DFT results

[transition-state theory on HSE06-D3(BJ)//r²SCAN+rVV10] a-Si3N4 with 4.3 NH2/nm² and 4.3 NH/nm², reaction [C5HF6O2]* + HfCl4 → Cl* + [C5HF6O2]HfCl3 at a full inhibitor layer of hexafluoroacetylacetone (enol) (bound by Hhfac + NH2* → C5HO2F6* + NH3; 1.7 per nm²), less one molecule per cell,, 10 Pa gas pressure, 1.16 nm² cell (remark: not checked against measurements; from a constrained structure, not a true saddle; its edge-sharing tetrahedra may be unusually reactive; one patch of a glass that a learned potential made; other bonds change too; the slab has a lower form; with estimated vibrations): log10 of the rate constant of the reaction from the adsorbed state in s⁻¹ (250 °C) = -7.8
[transition-state theory on optB88-vdW//r²SCAN+rVV10] bare Ru(0001), reaction HfCp(OMe)3 → Hf(C5H5)(OMe)2* + OMe* (HfCp(OMe)3 = (cyclopentadienyl)trimethoxohafnium) at a full inhibitor layer of bis(dimethylamino)dimethylsilane (bound by SiMe2(NMe2)2 → SiC6H17N2* + ½ H2; 1.9 per nm²), 1.57 nm² cell, gas at 10 Pa (remark: not checked against measurements; the inhibitors move aside, over an unknown barrier; with estimated vibrations): log10 of the rate constant of the reaction from the adsorbed state in s⁻¹ (250 °C) = -15.0
[transition-state theory on optB88-vdW//r²SCAN+rVV10] amorphous SiO2 with 4.1 OH per 100 Å² of surface, reaction [C11H19O2]* + Hf(NMe2)4 → NMe2* + [C11H19O2]Hf(NMe2)3 (Hf(NMe2)4 = tetrakis(dimethylamido)hafnium) at a full inhibitor layer of 2,2,6,6-tetramethyl-3,5-heptanedione (enol) (bound by Hthd + OH* → C11H19O2* + H2O; 1.4 per nm²), 10 Pa gas pressure, 1.45 nm² cell (remark: not checked against measurements; a higher saddle may lie on the way; one patch of a glass that a learned potential made; the reference layer relaxed to a lower form; the slab has a lower form; with estimated vibrations): log10 of the rate constant of the reaction from the adsorbed state in s⁻¹ (250 °C) = -21.7
[transition-state theory on rev-vdW-DF2//r²SCAN+rVV10] hydroxylated monoclinic ZrO2(-111), with 4.5 bridging OH per nm², reaction HfCp(OMe)3 → Hf(C5H5)(OMe)2* + OMe* (with one of the surface's OH pulled off it and onto the Hf; HfCp(OMe)3 = (cyclopentadienyl)trimethoxohafnium), 1.33 nm² cell, gas at 10 Pa (remark: this method missed its lab check on sticking probabilities; includes a rearrangement of the surface; with estimated vibrations): log10 of the rate constant of the reaction from the adsorbed state in s⁻¹ (250 °C) = 4.0
[transition-state theory on rev-vdW-DF2//r²SCAN+rVV10] clean tungsten (110) surface, reaction Hf(NEtMe)4 → Hf(NEtMe)3* + NEtMe* (Hf(NEtMe)4 = tetrakis(ethylmethylamido)hafnium) at a full inhibitor layer of pyridine (bound by pyridine → C5H4N* + ½ H2; 4.7 per nm²), less one molecule per cell,, 10 Pa gas pressure, 1.48 nm² cell (remark: not checked against measurements; from a constrained structure, not a true saddle; with estimated vibrations): log10 of the rate constant of the reaction from the adsorbed state in s⁻¹ (250 °C) = -24.7
[transition-state theory on optB88-vdW//r²SCAN+rVV10] amorphous HfO2 with 6.7 OH per 100 Å² of surface, reaction O-H* + HfCp(NMe2)3 → O-Hf(C5H5)(NMe2)2* + HNMe2 (HfCp(NMe2)3 = (cyclopentadienyl)tris(dimethylamido)hafnium) at a full inhibitor layer of hexanethiol (bound by HexSH + OH* → C6H13S* + H2O; 4.2 per nm²), less one molecule per cell,, 10 Pa gas pressure, 1.19 nm² cell (remark: not checked against measurements; a surface atom is drawn up, over an unknown barrier; an unconfirmed saddle; one patch of a glass that a learned potential made; with estimated vibrations): log10 of the rate constant of the reaction from the adsorbed state in s⁻¹ (250 °C) = -8.3
[transition-state theory on optB88-vdW//r²SCAN+rVV10] amorphous Al2O3 with 7.2 OH per 100 Å² of surface, reaction OH* + APTES → C9H22NO3Si* + H2O (APTES = (3-aminopropyl)triethoxysilane), 10 Pa gas pressure, 1.11 nm² cell (remark: r2SCAN+rVV10 missed its lab check on sticking probabilities; a lower path may exist; crowded by its periodic images; one patch of a glass that a learned potential made; the slab has a lower form; with estimated vibrations): log10 of the rate constant of the reaction from the adsorbed state in s⁻¹ (250 °C) = -2.7
[transition-state theory on HSE06-D3(BJ)//r²SCAN+rVV10] amorphous TiO2 with 4.1 OH per 100 Å² of surface, reaction O-[C4H12NSi]* + HfCl4 → O-HfCl3* + [C4H12NSi]Cl* at a full inhibitor layer of bis(dimethylamino)dimethylsilane (bound by SiMe2(NMe2)2 + H* → SiC4H12N* + C2H7N; 2.0 per nm²), less one molecule per cell,, 10 Pa gas pressure, 1.46 nm² cell (remark: not checked against measurements; a higher saddle may lie on the way; one patch of a glass that a learned potential made; with estimated vibrations): log10 of the rate constant of the reaction from the adsorbed state in s⁻¹ (250 °C) = -3.3
[transition-state theory on optB88-vdW//r²SCAN+rVV10] clean (100) surface of TiN, reaction Ru(EtCp)(dmpd) → C14H19Ru* + H* (by C-H scission, with the H going to the surface's N; Ru(EtCp)(dmpd) = (2,4-dimethylpentadienyl)(ethylcyclopentadienyl)ruthenium), 10 Pa gas pressure, 1.16 nm² cell (remark: r2SCAN+rVV10 missed its lab check on sticking probabilities; with estimated vibrations): log10 of the rate constant of the reaction from the adsorbed state in s⁻¹ (250 °C) = 1.9
[transition-state theory on optB88-vdW//r²SCAN+rVV10] clean copper (111) surface, reaction HfCp(NMe2)3 → C11H22HfN3* + H* (by C-H scission; HfCp(NMe2)3 = (cyclopentadienyl)tris(dimethylamido)hafnium) at a full inhibitor layer of butylphosphonic acid (bound by BuPO3H2 → PC4H10O3* + ½ H2; 5.4 per nm²), 10 Pa gas pressure, 1.48 nm² cell (remark: not checked against measurements; a surface atom is drawn up, over an unknown barrier; from a constrained structure, not a true saddle; the inhibitors move aside, over an unknown barrier; with estimated vibrations): log10 of the rate constant of the reaction from the adsorbed state in s⁻¹ (250 °C) = -21.6
[transition-state theory on rev-vdW-DF2//r²SCAN+rVV10] model native oxide of W: a-WO3, 4.1 OH nm⁻², reaction OH* + aniline → NHPh* + H2O, 10 Pa gas pressure, 1.46 nm² cell (remark: this method missed its lab check on sticking probabilities; an upper limit; from a constrained structure, not a true saddle; one patch of a glass that a learned potential made; with estimated vibrations): log10 of the rate constant of the reaction from the adsorbed state in s⁻¹ (250 °C) = -3.9